DFT results

Ir2Ni6GeSi7 [Pm], (001) in-plane biaxial strain of -1%; r2SCAN; longest Ir–X distance (X = first-shell neighbor) 2.907 angstrom; perpendicular strain ε⊥ along the (001) normal 1.042 %
WRuIr2O8 [Cmmm], (100) in-plane biaxial strain of -2%; PBE; longest Ir–X distance (X = first-shell neighbor) 2.024 angstrom; perpendicular strain ε⊥ along the (100) normal 1.119 %